Computed values

Ca3SnTe4 [P4/mmm], holes by HSE06+SOC -> maximum S²σ/τ at 600 K 18 ×10¹⁰ W/(m K² s), maximum S²σ/τ at 900 K 30 ×10¹⁰ W/(m K² s)